With one-shot HSE06 on r2SCAN+rVV10 orbitals and geometries, we obtain for an unsupported (001) nanosheet comprising 6 cationic layers of orthorhombic Pca21-ZrO2 (polar c axis, 1 × 2 in-plane cell, 2 OH⁻/H⁺ pairs (OH⁻ added to the positive face, H⁺ to the negative face), Ta_Zr and N_O co-doping at 1 and 1 per 53 Å² cell, dopants at the positive face in its outermost cation layer) (remark: not checked against measurements; includes a lasting rearrangement of the host) an incorporation energy of Ta from monoclinic TaON, with monoclinic ZrO2 as by-product of -0.638 eV per Ta.